Crystal, Space group, Functional, Remark, Result, measured
Sc4Ni2C5 (scandium nickel carbide), No. 25, r²SCAN, "metallic, and in good metals electrons carry most of the heat", K/μ 1.53; speed of longitudinal sound waves 8.21 km s⁻¹; speed of sound (transverse waves) 4.85 km s⁻¹; Debye velocity 5.38 km s⁻¹; Debye temperature θD 703 K; amorphous limit of the lattice thermal conductivity 1.9 W m-1 K-1, -
Pd2O3, Cmmm, r²SCAN, -, density of states at the Fermi level 0.30 per eV per atom, -
Sr2Rh2Sb (strontium rhodium antimonide), No. 15, r²SCAN, -, C11 113 GPa; C12 45.1 GPa; C13 59.5 GPa; C22 94.7 GPa; C23 47.1 GPa; C33 121 GPa, -
Tl3InCr2Se6, C2/m, r²SCAN+rVV10, -, shortest Cr–Se distance 2.57 Å; shortest In–Se distance 2.72 Å; shortest Tl–Se distance 3.19 Å, -
SrLa2Se3 (strontium lanthanum selenide), No. 164, r²SCAN+rVV10, -, wavelength of the reflectance dip 410 nm; minimum reflectance of the dip 11 %, -
Ni2Cu5Ga intermetallic, No. 55, r²SCAN, -, real permittivity ε′ at 633 nm -13; imaginary part of the dielectric function at 633 nm 19, -
LaMgNiCd intermetallic, No. 36, r²SCAN, -, shortest La–Ni distance 2.62 Å; shortest Mg–Ni distance 2.74 Å; shortest Ni–Cd distance 2.75 Å, -
Sc4Ga3Sn intermetallic, No. 44, r²SCAN, -, electronic density of states N(EF) with SO coupling 0.76 per eV per atom, -
CrNbF6 (chromium niobium fluoride), No. 139, r²SCAN+U, -, Vzz(Cr) -5.64 ×10²¹ V/m²; chromium electric field gradient (EFG) asymmetry parameter 0.00; Cr NQCC (absolute value) 20.5 MHz; highest ν_NQR(Cr) 10.2 MHz; Vzz(Nb) 4.89 ×10²¹ V/m²; niobium electric field gradient (EFG) asymmetry parameter 0.00, -
K3LaAs2O8, No. 4, r²SCAN, -, Vzz(La) -9.88 ×10²¹ V/m²; lanthanum electric field gradient (EFG) asymmetry parameter 0.32; La NQCC (absolute value) 49.2 MHz; highest ν_NQR(La) 10.4 MHz, -
LaNi5As2 (lanthanum nickel arsenide), No. 71, r²SCAN, -, bulk modulus B0 141 GPa, -
V2Ta4C3S3, No. 15, r²SCAN, -, average volume per atom 13.0 Å³/atom, -
LuNiC2 (lutetium nickel carbide), No. 38, r²SCAN, -, density of states at the Fermi level 0.22 per eV per atom, -
PS2, C2, r²SCAN+rVV10, -, in-plane me* 0.79 mₑ; electron DOS mass mde 0.93 mₑ; NC (300 K) 2.3e+19 per cm³; gap to the next-higher conduction band 0.04 eV; mh* 1.2 mₑ; in-plane hole effective mass 0.88 mₑ, -
silicon carbide, No. 156, r²SCAN, -, average electron effective mass 0.37 mₑ, "SiC (alpha, wurtzite, P63mc): electron mass 0.6 m_e (300 K)"
Rb3PtO2 (rubidium platinum oxide), No. 58, r²SCAN+rVV10 shifted to the HSE06 gap, -, n∞ 1.94; electronic contribution to the dielectric constant 3.75; 589 nm refractive index 1.90; long-wavelength Δn 0.078; birefringence at 589 nm 0.086; direct absorption onset at α = 1 μm⁻¹ 1.74 eV, -